According to r2SCAN ΔSCF on r2SCAN+rVV10 geometries, an F atom (in C4F5; bonded to C, and to Si of the surface) of reacted octafluorocyclobutane (split into C4F5 (on N and Si) and 3 × F (on Si)) on bare β-Si3N4(0001) (coverage 0.67 per nm²) (remark: not checked against measurements; the surface is metastable, as it has a lower form; other products may be lower) has an EB(F 1s) − EB(F 1s, F bonded to C in C4F8 gas) of -1.18 eV, an initial-state contribution to the F 1s core-level shift relative to F bonded to C in gas-phase C4F8 of 1.12 eV and a core-hole screening part of the F 1s CLS relative to F bonded to C in an isolated C4F8 molecule of -2.30 eV. According to r2SCAN ΔSCF on r2SCAN+rVV10 geometries, an F atom (bonded to Hf of the surface) of reacted HF (split into F (on Hf) and H (on O)) on monoclinic HfO2(001) hydroxylated to 7.6 bridged OH groups/nm² (adsorption density 0.95 nm⁻²) (remark: not checked against measurements; other products may be lower) has an EB(F 1s) − EB(F 1s, F bonded to H in HF gas) of -5.31 eV, an initial-state contribution to the F 1s core-level shift relative to F bonded to H in gas-phase HF of -1.72 eV and a core-hole screening part of the F 1s CLS relative to F bonded to H in an isolated HF molecule of -3.59 eV.